DFT results

PaSc2Co2 (space group Immm) | DFT (r2SCAN) | reflection dip wavelength λ_dip 450 nm | reflectance at the dip 51 %
Ti5Ta2Nb2 (space group P-1) | DFT (r2SCAN) | Ta–Nb nearest-neighbor distance 2.75 Å | shortest Ti–Ti bond length 2.77 Å
Sr3YCr2O8 (space group P1) | r2SCAN+U | stiffness coefficient c24 3.5 GPa | stiffness coefficient c25 0.5 GPa | stiffness coefficient c26 -3.3 GPa | stiffness coefficient c34 0.0 GPa | stiffness coefficient c35 -0.1 GPa | stiffness coefficient c36 -5.3 GPa
CsRbTc2O8 (space group R-3m) | DFT (r2SCAN) | formation energy per atom -1.83 eV per atom
Fe2RuPt9 (space group P4/mmm) | DFT (r2SCAN) | average Bader volume of Fe 9.5 Å^3 | average Bader volume of Ru 13.3 Å^3 | average Bader volume of Pt 16.1 Å^3
W4BeB3 (space group Pmm2) | DFT (r2SCAN) | CIELAB lightness L* 78 | CIE 1976 a* coordinate 2 | colour coordinate b* 2 | CIELAB chroma C* 3
La4FeGa3O12 (space group P-1) | r2SCAN+U | stiffness coefficient c24 15.0 GPa | stiffness coefficient c25 -6.4 GPa | stiffness coefficient c26 21.3 GPa | stiffness coefficient c34 -16.3 GPa | stiffness coefficient c35 25.8 GPa | stiffness coefficient c36 -22.6 GPa
Cs3NaU3Se8 (space group R-3m) | r2SCAN+rVV10 | calculated electronic band gap 0.51 eV